Computed values

We ran LAK on r2SCAN geometries on an O atom (bonded to 2 Ga and 1 Zn; 2.86 Å from the defect) at interstitial H (charge -1; as H on metal; nearest metals Ga at 1.5 Å, Ga at 2.6 Å, Ga at 2.8 Å, Ga at 3.1 Å and Zn at 3.1 Å) in amorphous Ga-Zn-O with Ga:Zn = 2:1 (remark: such values missed their lab check; a learned potential made the glass; usually not the lowest form at this charge; includes a lasting rearrangement of the glass) and found that its oxygen-17 quadrupolar coupling C_Q is 4.47 MHz. We ran ωB97X-D3(BJ) on gaseous GaH2(hmds) (name: (bis(trimethylsilyl)amido)dihydridogallium) and found that its ZPE is 6.666 eV. We ran PW6B95-D3(BJ)//ωB97X-D3(BJ) on the gas-phase ligand exchange Al(CH3)2Cl + SiH(CH3)3 → AlH(CH3)2 + SiCl(CH3)3 (remark: not checked against measurements) and found that its enthalpy change of the reaction at 298 K is 58.9 kJ mol⁻¹. When a Zn atom (bonded to 4 O at 1.90 to 2.05 Å) in amorphous InGaZnO_x (In/Ga/Zn molar ratio 2/1/3) (defect-free, melt-quenched sample 6) is calculated with r2SCAN meta-GGA (remark: such values missed their lab check; a learned potential made the glass), the ⁶⁷Zn quadrupolar coupling constant C_Q is -20.5 MHz and the η (EFG) is 0.48. We ran HSE06 hybrid DFT on a defect pair of a F substitutional on O and a Sr substitutional on Hf in monoclinic hafnium oxide in P21/c (charge 0, spin 1/2, on the O site with 3 Hf at a mean 2.08 Å, about C1 symmetry, nucleus: Hf with 7 O at 2.03 to 2.27 Å, 3.91 Å from the atom with the most spin) (remark: this charge is never the stable one) and found that its N↑ − N↓ in the atom's Voronoi cell is 0.006 electrons, its atomic p spin population ρp (PAW sphere) is 0.002 electrons and its integrated d spin density inside the atomic PAW sphere is 0.004 electrons. When the gas-phase formation of SnH4 and HCl from SnH3Cl and H2 by protonolysis is calculated with ωB97X-D3(BJ), the molar reaction entropy ΔrS at T = 298 K and p = 1 bar is 8.9 J/(mol K) and the ZPE correction to ΔH_rxn is 3.7 kJ mol⁻¹. We ran optB88-vdW//rev-vdW-DF2 on CH3CH2OH(ads) → CH3CHOH(ads) + H(ads) on chd-precovered (1.9 nm⁻²) Ru(0001) (1.59 nm² cell, chd: 1,3-cyclohexadiene) (remark: the same calculation in rev-vdW-DF2 missed its lab check on clean surfaces' barriers; the clean surface's cell may differ in width) and found that its coverage-induced shift of the transition-state energy from its clean-surface value, both relative to the gas phase is 0.14 eV. When an F atom (bonded to W, and to Al of the surface; one of 3 alike) of intact adsorbed WF6 on adsorbate-free Al(111) (θ = 0.91 nm⁻²) is calculated with r2SCAN ΔSCF on r2SCAN+rVV10 geometries (remark: not checked against measurements; partly dissociated, with a bond stretched by over 18%; at best metastable, as a reacted form is lower), the ΔBE(F 1s) vs. F bonded to W in WF6(g) (adsorbate-free surface work function Φ added) is -4.25 eV, the F 1s BE shift, initial-state part (adsorbate-free surface WF added, reference: F bonded to W in gas-phase WF6) is -1.67 eV and the electronic relaxation part of the work-function-corrected fluorine 1s XPS shift vs. F attached to W in WF6 vapour (Φ of the adsorbate-free surface added) is -2.58 eV. We ran ωB97M-V without VV10//ωB97X-D3(BJ) on gaseous MoF5(NiPr2) (name: (diisopropylamido)pentafluoromolybdenum) and found that its μ_tot is 6.85 D. We ran HSE06 hybrid DFT on a defect pair of a Ca substitutional on Ga and a Fe substitutional on Ga in hexagonal gallium nitride (charge -1, spin 5/2, about Cs symmetry, nucleus: Ga with 4 N at 1.94 to 1.96 Å, 3.19 Å from the atom with the most spin, mean of 2 alike) (remark: the isotropic part lacks core polarization) and found that its Fermi contact term for ⁶⁹Ga is 5.93 MHz and its axial hyperfine coupling constant b of ⁶⁹Ga (with A∥ = a + 2b) is 0.91 MHz. We ran r2SCAN meta-GGA on a Mn substitutional on Ga in zinc-blende gallium phosphide in F-43m and found that its shortest Mn–P bond length, q = 0 is 2.36 angstrom, its Mn dopant offset from the lattice site at q = 0 is 0.03 angstrom, its shortest Mn–P bond length, q = -1 is 2.38 angstrom and its Mn dopant offset from the lattice site at q = -1 is 0.05 angstrom. We ran transition-state theory with Eckart tunneling on ωB97M-V//ωB97X-D3(BJ) on the gas-phase oxidative addition Rh(C2H4)2(acac) + HBr -> RhH(C2H4)2(acac)Br (acac = acetylacetonate) (acac: acetylacetonate) (remark: this method missed its lab check on rates; part of the path wasn't followed, so the barrier may be higher; may be far slower at low pressure) and found that its log₁₀[k∞(100 °C)/(cm³ molec⁻¹ s⁻¹)] is -18.9, its log₁₀[k∞(200 °C)/(cm³ molec⁻¹ s⁻¹)] is -17.7, its log₁₀[k∞(300 °C)/(cm³ molec⁻¹ s⁻¹)] is -16.9 and its log₁₀[k∞(400 °C)/(cm³ molec⁻¹ s⁻¹)] is -16.3. We ran RPBE on r2SCAN geometries on solute Be atoms in MoSi2 (molybdenum disilicide) in I4/mmm (chemical-potential range limited by precipitation of the pure elements or by vacancies forming spontaneously, without other compounds as competing phases) (remark: not checked against measurements; may not be converged with the cell's size; this route is in doubt) and found that its activation energy for interstitial diffusion at equilibrium under Mo-rich conditions, referenced to the most stable site is 5.03 eV and its activation energy for interstitial diffusion at equilibrium under Si-rich conditions, referenced to the most stable site is 4.34 eV. When a Zn atom (bonded to 4 O; 2.40 Å from the defect) at interstitial H (charge -1; as a hydroxyl; nearest metals Zn at 2.4 Å, Zn at 2.5 Å, Zn at 2.5 Å, Ga at 2.5 Å and Zn at 2.9 Å) in amorphous InGaZnO_x (In/Ga/Zn molar ratio 1/1/2) is calculated with LAK on r2SCAN geometries (remark: such values missed their lab check; a learned potential made the glass; it may ionize in a larger cell; metals trap two of the electrons, and in HSE06 such forms are almost never as stable as charge +1), the ⁶⁷Zn quadrupolar coupling constant C_Q is -18.0 MHz. We ran PBEsol on rescaled r2SCAN geometries on a free-standing 2.29 nm diameter [110] nanowire of Ag in Fm-3m (69 atoms per repeat) (remark: this method missed its lab check on elements' work functions) and found that its electron work function is 4.41 eV. We ran a mean-field microkinetic model on RPBE//rev-vdW-DF2 (worse than guessing on published processes) on the MoOCl4/NH3 thermal ALD process for Mo on Mo(111) (doses: 10 Pa for 2 s then 100 Pa for 10 s, with 5 s purges) (remark: this model missed its lab check; saturation is unsure, as dense layers rebuild the surface; etching; that may be false, as this functional puts deposition too far uphill) and found that its net Mo gain per ALD cycle at a substrate temperature of 200 °C is -2.3 atoms/nm², its net Mo gain per ALD cycle at a substrate temperature of 300 °C is -95 atoms/nm² and its net Mo gain per ALD cycle at a substrate temperature of 400 °C is -5100 atoms/nm². When the aqueous cleavage of the Si-O bond of Si(CH3)(OH)2-OSiH3 (a cluster model of a low-k organosilicate) by H2O2 (keeping its O-O bond) (3 further explicit waters, etchant at 1 mol/L, associative path) is calculated with LC-ωPBE-D3(BJ)/SMD//B3LYP-D4 (remark: this method missed its lab check), the Gibbs free energy barrier at 25 °C (largest rise from the reactants or any preceding minimum) is 104.0 kJ mol⁻¹ and the decadic logarithm of the Eyring–Polanyi rate per bond in s⁻¹ at 25 °C with etchant at 1 mol dm⁻³ is -5.4. We ran r2SCAN meta-GGA on a Re substitutional in diamond (carbon) (spin-polarized, total moment 1 μB at charge state 0 and 0 μB at charge state -1) (remark: this method missed its lab check) and found that its trap level Et − Ev (0/-) is 2.66 eV and its trap depth Ec − Et (0/-) is 1.69 eV. When Co on W's site at the ⟨100⟩ edge dislocation in W in Im-3m (Burgers vector ⟨100⟩, line along ⟨011⟩, glide plane (011), one defect per 8.9 Å of line) is calculated with DFT (PBEsol) (remark: the same calculation in r2SCAN missed its lab check), the binding energy to the dislocation (positive = attractive) is 2.53 eV. When antipolar orthorhombic (Pbca) ZrO2 with Tm on 18.8% of the cation sites and compensating vacancies on 4.69% of the O sites (stress-free, one quasi-random Zr26Tm6O61 cell) is calculated with DFT (PBEsol) (remark: not checked against measurements; a more distorted form of the stress-free antipolar phase is lower), the smallest pseudocubic lattice constant is 5.115 angstrom, the pseudocubic lattice parameter bpc, with apc ≤ bpc ≤ cpc is 5.120 angstrom and the max(apc, bpc, cpc) is 5.222 angstrom. When a C atom (in C4H12N2Si; bonded to 3 H and N; one of 4 alike) of reacted SiH2(NMe2)2 (split into C4H12N2Si (on Ir and O), H (on O) and H (on Ir)) on (2×2) phase of fcc-site O on Ir(111) at 1/4 ML coverage (θ = 0.98 nm⁻²) is calculated with RPBE ΔSCF on r2SCAN+rVV10 geometries (remark: its lab check passed, but had no case like this; other products may be lower; the hole is probably overscreened in this small cell), the C 1s core-level binding energy relative to EF (calibrated against one experimental peak) is 285.94 eV. When a Zr substitutional on Bi in rhombohedral bismuth telluride in R-3m (using elemental reference phases for the atomic chemical potentials) is calculated with HSE06 hybrid DFT (remark: a hybrid suits this metal reservoir poorly; not checked against measurements), the defect formation energy at mid-gap is -2.10 eV, the lowest-formation-energy charge state at midgap is 1 e and the E_f(q = +1, EF = E_VBM) is -2.53 eV. We ran binary-encounter-Bethe (BEB) theory on G0W0 levels//ωB97X-D3(BJ) on gaseous BCl3(NHMe2) (name: trichloro(dimethylamine)boron) (remark: not checked against measurements) and found that its electron impact energy at maximum σ_ion is 70 eV. When the reaction Zr-O + NH3 → Zr-NH2 + H-O of one molecule with one Zr-O bond in amorphous Zr2Al2O7 (at one 2.17 Å bond picked for a low transition state, with the attacked Zr bonded to 7 O, and the leaving O to 1 Al and 2 Zr at angles of 99° and 138° to the bond) is calculated with PBE0-D3(BJ) on r2SCAN+rVV10 geometries (remark: not checked against measurements; a learned potential made the glass; the search is unsure in glasses with a metal), the reactant complex energy with respect to the isolated molecule and the empty glass is -0.33 eV.